Calculated properties

## tetragonal Tc3Ta5 (P4/mmm)
r²SCAN results
imaginary part of the interband dielectric function at 0.5 eV: 34
imaginary part of the interband dielectric function at 0.75 eV: 20
imaginary part of the interband dielectric function at 1 eV: 16
imaginary part of the interband dielectric function at 1.25 eV: 17
imaginary part of the interband dielectric function at 1.5 eV: 20
imaginary part of the interband dielectric function at 2 eV: 35

## tetragonal Zn5AuAg2 (I4/mmm)
r²SCAN results
imaginary part of the interband dielectric function at 0.5 eV: 27
imaginary part of the interband dielectric function at 0.75 eV: 9.9
imaginary part of the interband dielectric function at 1 eV: 17
imaginary part of the interband dielectric function at 1.25 eV: 11
imaginary part of the interband dielectric function at 1.5 eV: 15
imaginary part of the interband dielectric function at 2 eV: 16